Calculated properties

G0W0@ωB97X-D3(BJ)//ωB97X-D3(BJ) gives gaseous NiCl2(thf) (name: dichloro(tetrahydrofuran)nickel) (remark: not checked against measurements) a binding energy of occupied level 1, counted from the highest, with levels of like energy grouped of 10.2 eV, a binding energy of occupied level 2, counted from the highest, with levels of like energy grouped of 10.6 eV, a binding energy of occupied level 3, counted from the highest, with levels of like energy grouped of 10.7 eV, a binding energy of occupied level 4, counted from the highest, with levels of like energy grouped of 10.8 eV, a binding energy of occupied level 5, counted from the highest, with levels of like energy grouped of 11.1 eV and a binding energy of occupied level 6, counted from the highest, with levels of like energy grouped of 11.1 eV.
PBEsol on r2SCAN geometries gives a single interstitial Au atom in a-NbN (atom relaxed after insertion at the largest voids, unweighted mean over sites) (remark: the same calculation in r2SCAN missed its lab check; a learned potential made the glass; the glass settled further at some sites; single hops understate the barrier to diffusion) a smallest single-jump activation barrier of 2.27 eV and a saddle-point solution energy of the lowest-barrier hop vs. bulk Au of 3.52 eV.
DFT-r2SCAN predicts that zinc diffusion along the (10$\bar{1}$1)[1$\bar{2}$10] symmetric tilt grain boundary in hexagonal close-packed ruthenium (remark: this method missed its lab check) has a Q = E$_{f}$ + E$_{m}$ along [1$\bar{2}$10] (E$_{f}$ = 0 if no defect must form) of 3.80 eV, a Q = E$_{f}$ + E$_{m}$ along [10$\bar{1}$$\bar{2}$] (E$_{f}$ = 0 if no defect must form) of 4.47 eV, an activation energy in the easiest direction minus the bulk value of -0.91 eV and a Q$_{gb}$ − Q$_{v}$ + E$_{seg}$ (minimum over directions, E$_{seg}$ < 0 for segregation) of -1.46 eV.
DFT-r2SCAN gives Pd on W's site next to a vacancy of W in W [Im-3m] (in the lowest form on its migration path) (remark: the same calculation in PBEsol missed its lab check) a P$_{min}$, lowest principal value of the elastic dipole tensor P$_{ij}$ (P > 0 for expansion) of -15.5 eV, an intermediate principal elastic dipole component (sign convention: positive = expansive) of -12.5 eV and a largest principal value of the elastic dipole tensor (positive for lattice expansion) of -12.5 eV.
DD-PBE0 on HSE06 geometries predicts that Zn on Sn's site in rutile SnO2 [P42/mnm] (charge +1, spin 3/2, about Cs symmetry, nucleus: Sn with 6 O at 2.06 to 2.09 Å, 4.24 Å from the atom with the most spin, mean of 2 alike) (remark: a lower, rearranged state exists; the isotropic part lacks core polarization) has an a$_{iso}$(¹¹⁹Sn) of 7.70 MHz and an A$_{dip}$(¹¹⁹Sn) (A∥ = A$_{iso}$ + 2A_dip) of -0.41 MHz.
LAK on r2SCAN geometries predicts that an H atom (neighbours In at 1.80 Å (which has 4 O); nearest O at 2.35 and 2.60 Å) at interstitial H (charge -1; as H on metal; nearest metals In at 1.8 Å, Ga at 2.2 Å, Ga at 2.5 Å, Ga at 2.7 Å and In at 2.8 Å) in amorphous phase of In-Ga-Zn-O with 1:4:1 cation stoichiometry (remark: such values missed their lab check, which had only other elements; a learned potential made the glass; usually not the lowest form at this charge; includes a lasting rearrangement of the glass) has an electric quadrupole coupling constant C_Q of the ²H nucleus of 0.058 MHz and an electric field gradient asymmetry parameter of 0.17.
DFT-HSE06 gives near-interfacial V_O defect with one H atom added, a-La$_{2}$O$_{3}$ on a-SiO$_{2}$ (a-La$_{2}$O$_{3}$ side of interface 1, d = 6.1 Å) (remark: one site in one model; the passivant doesn't stay bonded at the defect; its depth differs with its charge) a total spin moment in charge state +2 of 1 μ_B, a H–O bond length, the shortest bond of the H atom, in charge state +2 of 0.974 Å, a net atomic charge on the H atom from IAO population analysis, charge state +2 of 0.35 e and a maximum on-site spin moment from Hirshfeld partitioning, on La, charge state +2 of 0.25 μ_B.
RPBE//rev-vdW-DF2 predicts that the reaction Cu(P(CH3)3)(acac)* → Cu(CH3C(O)CHC(CH2)O)(P(CH3)3)* + H* on Al-terminated θ-CuAl2(001) precovered with 15.9 Al per nm² (1.83 nm² cell, acac: acetylacetonate) (remark: the surface itself rearranges; the clean surface was searched harder than the layer; it binds differently on the clean surface) has a transition-state energy relative to that on the clean surface, both referenced to the gas phase of 0.34 eV.
B3LYP-D4/C-PCM gives the first intermediate (INT1) of the SiF$_{3}$-Ge(GeH$_{3}$)$_{3}$ + OH⁻ reaction in water (Si–Ge bond cleavage, cluster model of SiGe) (3 further explicit waters, etchant at 1 mol/L, associative path; at this point: adduct) an interatomic distance r(Si-Ge) for the bond to the departing group of 2.401 Å, a Si–O bond distance (new bond) of 1.672 Å and an angle between the newly formed bond and the leaving-group bond of 121 °.
PBEsol on HSE06 geometries predicts that a substitutional manganese atom in germanium (at the measured lattice, charge -1, spin 2, about Cs symmetry, nucleus: Ge with 3 Ge at 2.42 to 2.46 Å and 1 Mn at 2.46 Å, 2.46 Å from the atom with the most spin, mean of 2 alike) has a spin density integrated over the atom's Voronoi cell of 0.005 electrons.
r2SCAN+rVV10 gives the band of the Si-O stretch of OH bonded to Si (mixed with the bend of OH bonded to Si; motion of the slab's own bonds; the lower in wavenumber of 2 such; one mode per cell) at the reacting site before the step Ga-O-H* + HfCl4 → Ga-O-HfCl3* + HCl (earlier: GaMe3 binds at O-H and loses Me as CH4, then H2O replaces the grafted group's Me with OH, releasing CH4 (twice)) on SiO$_{2}$(101) (α-cristobalite, 4.9 single silanols/nm²) (computational cell 1.6 nm² in area) (remark: such values missed their lab check in r2SCAN+rVV10) a harmonic normal-mode frequency of 897 cm⁻¹.
HISS predicts that an N dangling bond (backed by two Si) near the interface of Si2N2O on Si(001) (3.2 Å into the amorphous Si2N2O from interface 2, total charge 0, reaction: N• + H2 → N-H + H) (remark: one path at one site in one model; only one step of a longer route, starting from an intermediate; not checked against measurements) has an energy at the top of the minimum-energy path relative to the unreacted neutral dangling bond and isolated H$_{2}$ of 0.71 eV and a FS energy referenced to the separated reactants, neutral dangling bond and gas-phase H$_{2}$ of -0.46 eV.